DFT results

Rh<sub>2</sub>PtAl<sub>4</sub> [C2/m] by r²SCAN → density of states within about 0.4 eV of the Fermi energy 0.268 states/eV per atom
Ta3B4 [Immm] by r²SCAN → density of states within about 0.4 eV of the Fermi energy 0.258 states/eV per atom